Simulation summary

[DFT-HSE06] amorphous indium gallium zinc oxide (In:Ga:Zn = 2:3:1 in atomic ratio) with interstitial hydrogen, EF − E_CBM = 0, Δμ = 0 with respect to ½H2 (remark: a learned potential made the glass; the activation energy is too high, to judge by measurements): sample-to-sample σ of the lowest-site formation energy plus long-range migration barrier, q = +1 = 0.11 eV
[binary-encounter-Bethe (BEB) theory on G0W0 levels//ωB97X-D3(BJ)] gaseous RuF2(NH2), name: amidodifluororuthenium (remark: not checked against measurements; a ground state's spin is unsure): peak electron-impact total ionization cross section (TICS) = 10.9 Å², energy of the electron-impact ionisation cross-section maximum = 93 eV
[optB88-vdW//rev-vdW-DF2] SiH3N(CH3)2 adsorbed on Si-terminated PtSi(011) (axes b < a < c) precovered with 3.8 CH2CHCH2 per nm², 1.58 nm² cell (remark: the same calculation in rev-vdW-DF2 missed its lab check on clean surfaces): energy of adsorption (negative = exothermic) = -0.61 eV
[PBEsol ΔSCF on r2SCAN+rVV10 geometries] pristine iridium (111) substrate, surface Ir atom (bonded to 9 Ir, and to C of the adsorbate; 0.1 Å above the adsorbate-free surface's top heavy atom) beside the adsorbed product of the step OMe* → H2C=O* + H* (earlier: OMe is adsorbed alone), surface coverage 0.98 nm⁻² (remark: the product may have lower forms): Ir 4f7/2 binding energy (referenced to the Fermi level, calibrated to one measured line) = 60.45 eV, EB(Ir 4f7/2) − EB(substrate Ir 4f7/2) = -0.35 eV
[PBEsol on r2SCAN geometries] substitutional Nb on the Mo site in amorphous MoN, mean of the per-site values (remark: not checked against measurements; a learned potential made the glass): substitutional formation energy referenced to bulk Nb and bulk Mo = -1.06 eV
[TASK] interstitial O near the interface of amorphous HfO2 on amorphous InGaZnO4, 0.8 Å into the amorphous HfO2 from interface 2, bonded to 1 Hf + 1 In + 1 O at charge 0, bonded to 3 Hf + 1 In at charge -2 (remark: one site in one model; a metastable level in HSE06; not converged with the cell's size; the same calculation in HSE06 missed its lab check): trap energy ET − EV for the -1/-2 transition, with respect to the a-InGaZnO4 valence band = 1.22 eV
[DFT-HSE06] wurtzite aluminium nitride (space group P6_3mc, No. 186), Y atom occupying an Al lattice site neighboring a vacant N site (YAl–VN), charge -1, spin 1, about Cs symmetry, nucleus: N with 4 Al at 1.86 to 1.95 Å, 3.65 Å from the atom with the most spin, mean of 2 alike (remark: the ground state is unsure): principal component of A(¹⁴N) with the smallest absolute value = 11.6 MHz, ¹⁴N HFC principal value Aii (second largest in magnitude) = 11.7 MHz, largest-magnitude principal component of the nitrogen-14 hyperfine interaction = 15.4 MHz, core spin-polarisation contribution to the ¹⁴N Fermi contact term = -0.99 MHz
[PBEsol ΔSCF on HSE06 geometries] orthorhombic Hf0.5Zr0.5O2(100) slab supported on non-crystalline SiO2, Hf atom (bonded to 6 O at 2.10 to 2.20 Å; 2.1 Å from the defect's centre; 3.6 Å into the orthorhombic Hf0.5Zr0.5O2 from the interface) at an O vacancy (charge 0; 4.5 Å into the orthorhombic Hf0.5Zr0.5O2 from the interface) in a stack (remark: atoms' shifts narrowly missed their lab check; one small model of the interface; the alloy is an ordered stand-in; the frozen core made Hf's shifts 21% too large in test molecules): Hf 4f binding-energy shift relative to the defect-free orthorhombic Hf0.5Zr0.5O2 mean line = -0.16 eV, initial-state contribution to the Hf 4f core-level shift, referenced to the mean line in defect-free orthorhombic Hf0.5Zr0.5O2 = 0.24 eV, final-state term of ΔEB(Hf 4f) relative to the mean EB inside defect-free orthorhombic Hf0.5Zr0.5O2 = -0.40 eV
[PBEsol ΔSCF on r2SCAN+rVV10 geometries] α-cristobalite SiO2(101) with 2.4 OSiMe3 and 2.4 OH per nm², N atom (in a molecule with no bond to the surface; bonded to 2 C and Hf; one of 4 alike) of intact adsorbed Hf(NEt2)4, coverage 0.61 per nm² (remark: not checked against measurements; one of several forms of this termination): nitrogen 1s core-electron binding-energy shift relative to N bonded to 2 C and Hf in gaseous Hf(NEt2)4 = -0.78 eV
[DFT-r2SCAN] one Co interstitial in phosphorus-doped silica glass with one P per eight Si, charge state +1, ground-state site in each structural model, averaged over models (remark: this method missed its lab check; the glass is a bond-switching model): d_min(Co–X), X = any neighbouring atom = 1.96 Å
[DFT-r2SCAN] amorphous In-Ga oxide (In:Ga = 1:2), O atom (bonded to 1 In and 3 Ga; 2.72 Å from the defect) at an O vacancy holding two H (charge 0; as two H on metals; the missing O was bonded to 2 In and 1 Ga; nearest metals Ga at 1.9 Å, Ga at 2.7 Å, In at 2.9 Å, Ga at 3.2 Å and In at 3.3 Å) (remark: not checked against measurements; a learned potential made the glass; with the core hole its sign may differ): O 1s binding energy shift in the initial-state approximation, relative to the O mean in the pristine film = 0.49 eV, initial-state O 1s core-level binding energy shift relative to the same atom in the defect-free structure = -0.22 eV
[TASK on r2SCAN+rVV10 geometries] short-circuited stack of SrO-terminated SrRuO3(001) bottom electrode, tetragonal P4mm BaTiO3 (001) film and Pd(001) top electrode, film of 17 cation planes, TiO2-terminated on both sides, cubic SrRuO3 perovskite and fcc palladium adopting the film's in-plane lattice, abrupt single-domain model, polarized away from the top interface (remark: not checked against measurements; sensitive to spin; a band edge is near the Fermi level in r2SCAN+rVV10, so carriers may spill into the film): Ez in the film (+z along the out-of-plane polarization) = -1.2 MV/cm
[DD-PBE0 on HSE06 geometries] α-aluminium oxide, Ge atom occupying an Al lattice site neighboring a Hf atom occupying an Al lattice site (GeAl–HfAl), charge -1, spin 1/2, about C3 symmetry, nucleus: Hf with 6 O at 2.00 to 2.17 Å, part of the defect, 2.7 Å from the atom with the most spin (remark: the isotropic part lacks core polarization): A_iso(¹⁷⁷Hf) = 73.2 MHz, ¹⁷⁷Hf anisotropic hyperfine parameter b (A∥ = a + 2b) = 5.20 MHz
[HSE06-D3(BJ)//r2SCAN+rVV10] MnCl2 (10-14), reaction Mn* + Cl* + NH3(g) → Mn(NH2)* + HCl(g) at a top Mn atom (originally bonded to 5 Cl), A = 1.58 nm² per surface cell (remark: not checked against measurements): ΔE of ligand uptake = 1.00 eV
[LAK on r2SCAN geometries] a-GaZnO (Ga:Zn = 2:1), O atom (bonded to 2 Ga and 1 Zn; 3.53 Å from the defect) at interstitial H (charge -1; as H on metal; nearest metals Ga at 1.6 Å, Zn at 1.8 Å, Zn at 3.0 Å, Ga at 3.4 Å and Ga at 3.4 Å) (remark: such values missed their lab check; a learned potential made the glass; usually not the lowest form at this charge): C_Q(¹⁷O) = 5.22 MHz
[transition-state theory on r2SCAN+rVV10] single Ta adatom at a type-A step edge (square microfacet) of Re(0001) (remark: this method missed its lab check on barriers): terrace hopping rate per path at 25 °C = 3.7e+06 s⁻¹, terrace hopping rate per path at 100 °C = 5.3e+07 s⁻¹, terrace hopping rate per path at 250 °C = 1.1e+09 s⁻¹, terrace hopping rate per path at 400 °C = 5.8e+09 s⁻¹
[RPBE on rescaled r2SCAN geometries] tantalum heminitride (Ta2N) (space group P-3m1, No. 164), isolated 1.96 nm thick (0001) slab, 12 atomic layers thick, Ta surface and N subsurface layers on each side, 1.26 Å apart before relaxation (remark: this method missed its lab check on elements' work functions): electron work function = 4.76 eV
[DD-PBE0 on HSE06 geometries] 4H-SiC (space group P63mc), interstitial Mo, 4H polytype, charge +3, spin 3/2, about C3v symmetry, nucleus: Si with 4 C at 1.87 to 1.88 Å, 3.97 Å from the atom with the most spin, mean of 3 alike (remark: the ground state is unsure): spin density integrated over the atom's Voronoi cell = 0.010 electrons
[HSE06 on r2SCAN geometries] heavily indium-doped ZnTe (F-43m, 1.1×10²¹ dopant atoms/cm³ on 6.25% of the zinc sites), periodically arranged neutral impurities, cell dimensions from r2SCAN+rVV10 for the undoped crystal, no spin-orbit interaction (remark: not checked against measurements; its carriers are neither clearly free nor bound): position of the L conduction-band minimum relative to Ec before doping = 0.398 eV
[HSE06 ΔSCF on r2SCAN+rVV10 geometries] ZnO(10-10) (wurtzite, clean surface), surface Zn atom (bonded to 3 O, and to F of the adsorbate; 0.1 Å above the adsorbate-free surface's top heavy atom; Zn-O 1.93 to 2.06 Å, Zn-adsorbate F 1.86 Å; one of 2 alike) beside reacted NF3 (split into FN (on O) and 2 × F (on Zn)), surface coverage 0.75 nm⁻² (remark: its lab check passed, but had no case like this; other products may be lower): EB(Zn 2p3/2) − EB(substrate Zn 2p3/2) = 0.22 eV
[TASK on r2SCAN geometries] GaP (F-43m) with Si on 6.25% of the P sites (1.5×10²¹ cm⁻³), periodic array of neutral dopants, at the undoped r2SCAN lattice, no spin-orbit coupling (remark: not checked against measurements): EF depth below EV (undoped host in the RBA, same hole density p) = 0.356 eV, rigid-band density of states at the Fermi level of the undoped host at the same hole concentration = 6.9e+21 per eV per cm³
[HSE06 ΔSCF] amorphous SiO2 on amorphous InGaZnO4 (model 2), O atom (bonded to 1 H at 1.01 Å, 1 Ga at 1.89 Å and 1 In at 2.19 Å; bonded to the added H; 4.7 Å into the amorphous InGaZnO4 from the interface) at Al on Ga's site with added H (charge +1; 6.3 Å into the amorphous InGaZnO4 from the interface) in a stack (remark: atoms' shifts narrowly missed their lab check; one small model of the interface; includes a wider rearrangement of the stack): O 1s chemical shift relative to the same atom in the absence of the defect = 1.80 eV
[DFT-PBEsol] wurtzite Al0.75Sc0.25N:Si with 6.25% cation-site substitution and 2.08% of cation sites vacant for charge compensation, (0001) film, -2% biaxial strain, one Al32Sc12Si3N48 SQS, lowest-barrier unconstrained switching path found, 48 f.u. (remark: not checked against measurements): energy barrier for polarization reversal = 70.5 meV per formula unit
[r2SCAN+rVV10] Ge(111), with one Br on each top Ge atom, etch step (*Ge)3GeBr + H2O(g) + H2O(g) → (*Ge)3Ge(OH) + HBr(g) + H2O(g) (H2O replacing Br, with a second H2O as the proton's relay), 1.25 nm² cell: germanium-oxygen distance in the transition-state geometry, for the bond that forms = 1.85 Å, oxygen-hydrogen distance in the transition-state geometry, for the bond that forms = 1.06 Å, bromine-hydrogen distance in the transition-state geometry, for the bond that forms = 1.95 Å, O–H distance at the saddle point, shorter of two bonds broken by the reaction = 1.05 Å, O-H interatomic distance at the saddle point, longer of two bonds the reaction breaks = 1.46 Å, Ge-Br separation at the saddle point (bond broken in the reaction) = 3.12 Å
[binary-encounter-Bethe (BEB) theory on G0W0 levels//ωB97X-D3(BJ)] gaseous Ga(dmae), name: (2-dimethylaminoethoxo)gallium (remark: not checked against measurements): total electron-impact ionization cross section Q_ion(50 eV) = 17.7 Å², total electron-impact ionization cross section Q_ion(70 eV) = 18.8 Å², total electron-impact ionization cross section Q_ion(100 eV) = 18.5 Å², total electron-impact ionization cross section Q_ion(200 eV) = 15.1 Å², total electron-impact ionization cross section Q_ion(500 eV) = 9.19 Å², total electron-impact ionization cross section Q_ion(1000 eV) = 5.70 Å²
[DFT-r2SCAN] diamond-cubic Si (Fd-3m) with 3.12% of its atoms replaced by Cd (1.5×10²¹ cm⁻³), periodic dopants in the neutral charge state, lattice vectors of the r2SCAN-relaxed undoped host, spin-orbit effects omitted (remark: not checked against measurements; its carriers are neither clearly free nor bound): ΔE_CBM (doped minus undoped, host cores aligned) = 0.170 eV, spectral weight retained by the conduction band edge = 94 %, CBM weight on Cd = 3.3 %
[DFT-r2SCAN] amorphous In-Ga oxide (In:Ga = 3:1), O atom (bonded to 2 In and 2 Ga; 2.84 Å from the defect) at interstitial H (charge -1; as H on metal; nearest metals Ga at 1.6 Å, In at 2.3 Å, In at 3.0 Å, Ga at 3.4 Å and In at 3.5 Å) (remark: such values missed their lab check; a learned potential made the glass; usually not the lowest form at this charge; includes a lasting rearrangement of the glass): C_Q(¹⁷O) = -3.05 MHz, asymmetry parameter η of the electric field gradient tensor = 0.66
[PBEsol on r2SCAN geometries] Y on Nb's site in amorphous NbN, mean over sites (remark: not checked against measurements; a learned potential made the glass; sites were chosen for an easy hop of the host's atom): vacancy binding energy, Eb, with a neighbouring Nb vacancy (positive if attractive) = 0.45 eV, energy barrier for hopping into an adjacent Nb vacancy = 0.69 eV, difference in vacancy-mediated diffusion activation energy from Nb self-diffusion, taken as barrier difference less vacancy binding energy = -1.29 eV
[HISS] V_O complex with 2 N replacing 2 neighboring O, near the a-HfO2/a-SiO2 interface, d_int = 0.3 Å (in a-HfO2, from interface #1) (remark: one site in one model; shallow levels aren't counted; involves a charge at which two N have bonded as N2 or its anion; the defect moves or rebonds away from this site; includes a wider rearrangement of the stack): equilibrium charge state for EF = E_VBM of a-HfO2 = 6 e, stable charge state with the Fermi level at the conduction band minimum of a-HfO2 = -2 e
[DFT-r2SCAN] MgO (space group Fm-3m), Ga on Mg's site next to a vacancy of O, in its lowest form at each charge (remark: not checked against measurements): relaxation volume at charge +1, Fermi level at the top of the valence band = 1.4 Å³, charge-state +1 relaxation volume, Fermi level pinned to the conduction band edge = 11.2 Å³, minimum dE_f/dε over defect orientations for biaxial tensile strain in the (001) plane, q = +1, EF at the VBM = -60 meV/%, maximum dE_f/dε over defect orientations for biaxial tensile strain in the (001) plane, q = +1, EF at the VBM = -1 meV/%, rate of change of the formation energy with uniaxial-stress tensile strain along [110], q = +1, Fermi energy at the valence band edge, lowest value over orientations = -28 meV/%, maximum strain derivative of the defect formation energy over orientations, uniaxial tension along [110], charge state +1, Fermi level at the VBM = -1 meV/%
[HSE06 on r2SCAN+rVV10 geometries] antipolar orthorhombic (Pbca) Hf0.5Zr0.5O2 with Y on 6.25% of the cation sites and H on 3.12% of the anion sites, stress-free, one quasi-random Hf15Zr15Y2O62H2 cell (remark: not checked against measurements): energy relative to the polar orthorhombic Pca2_1 phase = -6.7 meV per formula unit
[DD-r2SCAN] monoclinic gallia, S atom occupying an O lattice site neighboring a Zn atom occupying a Ga lattice site (SO–ZnGa), global-minimum configuration found for each charge state (remark: not checked against measurements): minimum eigenvalue of the elastic dipole tensor P(q = +3), electron chemical potential at the VBM (positive for a defect that expands the host) = 12.7 eV, intermediate principal value of the elastic dipole tensor (positive = expansive) for charge state +3, Fermi level at the VBM = 21.9 eV, highest elastic dipole principal value for the defect with charge +3, Fermi level at the top of the valence band (expansion positive) = 42.0 eV